Simulation summary

Crystal	Space group	System	Theory	Remark	Electron affinity [eV]
In1 Si1 Te3	C2/m	free-standing 2D crystal, 1-layer	TM	-	4.27
Ge1 Mg1 Sb2(11-20)	P3m1	4.4-Å-thick slab	WC	-	4.28
SiBiTe3	-	sheet	HSE06+SOC	-	4.33
TlInF3	C2/m	(110) surface, 12.5 Å film	vdW-DF3-opt1	-	3.76
ordered Hf0.6Ti0.4Se2	C2/m	free-standing 2D crystal, 2L	HSE06+D3	-	5.11
ordered Sc0.2In0.6Ga0.2N(11-20)	R3m	6.9-Å-thick slab	DFT-HSE06	-	3.64
silicon monotelluride	Cmc21	free-standing 2D crystal, 1-layer	rVV10	-	4.29
Be1 Hg1 Te5 Zn3(100)	Imm2	6.4-Å-thick slab	DFT-r2SCAN	-	3.71
BiNbO4	C2/c	(010) surface, 16.8 Å film	DFT-r2SCAN	-	4.67
ordered Cd0.6Hg0.4Se0.2Te0.8(11-20)	R3m	4.5-Å-thick slab	BEEF-vdW	-	3.91
CaPS3	-	neutral S-on-P antisite in a sheet, 40-atom cell	HISS	doubtful	4.23
Cu2 Hf1 S2 Se1(100)	C2/m	9.2-Å-thick slab	DFT-PBEsol	-	3.88
Li2TeCl6	P-31m	sheet, 2 layers	rVV10	-	4.81
Cs1 I5 Tl4(001)	Immm	12.5-Å-thick slab	DFT-r2SCAN	-	2.47
HfSn2GeO8	Immm	(010) surface, 10.0 Å film	LAK	-	5.54
ordered ScSBr0.5I0.5	Pmm2	free-standing 2D crystal, 2L	DFT (LDA)	doubtful	4.59
AgAlO2	-	(100) film, about 11 Å thick, with Au for the outermost Ag	DFT-r2SCAN	-	4.21
Au1 C2 Cs1(110)	P4/mmm	13.4-Å-thick slab	DFT-r2SCAN	-	2.58
ordered W0.5Mo0.5STe	P2/m	free-standing 2D crystal, 1-layer	HISS	doubtful	3.07
Ga3Al2As4Sb	Cm	(010) surface, 4.1 Å film	DFT-HSE06	-	3.45
As1 Cs1 H2(010)	Cm	14.8-Å-thick slab	DFT (LDA)	-	2.07
calcium ruthenium trioxide(11-20)	R-3c	5.5-Å-thick slab	DFT-HSE06	doubtful: the run may have ended in a false, metastable or unconverged electronic or spin state	3.99
α-TeO2	P41212	(100) surface, 9.7 Å film	HSE03	-	2.51
As1 In3 P2(10-10)	P63mc	7.3-Å-thick slab	DFT-PBEsol	-	4.06
Ga5 In1 Se3 Te3	-	free-standing 2D crystal	HISS	doubtful	3.32
B2 Ga1 P3(100)	Imm2	5.1-Å-thick slab	HISS	-	5.54
Ag2ClBr	I-42d	(110) surface, 6.4 Å film	HSEsol	-	4.15
germanium monophosphide	R-3m	free-standing 2D crystal, 2L	rVV10	-	4.99
Cd1 Na1 O2 Rb1	-	(001) slab, slab thickness of about 7 Å, indexed in the ordered cell, Rb atoms nearest the surface replaced with K	DFT-HSE06	-	2.00
Ag3PTe4	Pmn21	(100) surface, 13.0 Å film	DFT-HSE06	-	3.57
B2 Ga3 P3 Sb2(11-20)	R3m	3.8-Å-thick slab	DFT-r2SCAN	-	3.91
LiAlP2S6	C2/c	sheet, 1 layer	DFT-r2SCAN	-	3.40